CuAu-ordered GaAs0.5P0.5, under biaxial strain of +2% in the (001) plane by SevenNet-l3i5 (machine-learned potential) -> average volume per atom 22.5 Å^3/atom
rhombohedral BiFeO3 (BFO) (space group No. 161), under biaxial strain of -1% in the (10-10) plane by LDA (remark: doubtful) -> electronic DOS in a window of about ±0.2 eV centered on the Fermi energy 0.672 states/eV per atom
Ru3SiGe4 (space group P3m1), -1.5% biaxial strain in the (0001) plane by PBEsol -> average volume per atom 17.2 Å^3/atom
rhombohedral ordered Mg0.5Zn0.5O (space group No. 166), uniaxially strained by +1.2% along [0001] by rigid-ion Morse (force field) -> average volume per atom 9.3 Å^3/atom
tetragonal NbRuSr2O6 (space group No. 87), under biaxial strain of -0.5% in the (001) plane by rSCAN -> electronic DOS in a window of about ±0.2 eV centered on the Fermi energy 0.312 states/eV per atom, spin polarisation in the vicinity of the Fermi level -99.85 %, largest on-site spin moment 0.819 μ_B
HfMoN2 (space group P-6m2) by SevenNet-0 (machine-learned potential) -> bulk elastic modulus 272 GPa
rhombohedral MgSnSe2 (space group No. 166) by PBE -> formation energy per atom -0.84 eV atom⁻¹
tetragonal CdCuS2 (space group No. 115) by LDA -> lowest q = 0 optical phonon frequency ν_opt (minus sign if imaginary) 71.46 cm-1